Computed values

formula & symmetry & functional & remark & result \\
\hline
BaZrTi$_2$O$_7$ & Imma, #74 & DFT-LDA & - & formation energy -3.39 eV per atom \\
SrPbZrTiO$_6$ & I$\bar{4}$, #82 & DFT (PBEsol) & doubtful & average electron effective mass 0.74 m_0 \\